## Mn2SiGe (space group P21)
PET-OMat-S (machine-learned potential) results
E_mix (ref. MnSi and MnGe, both P213): 40.39 meV per atom